ordered CoS$_{0.5}$Se$_{0.5}$ (P4mm, no. 99), in the Fe$_2$SSe lattice | DFT-LDA | net magnetization 0.08 μ_B/atom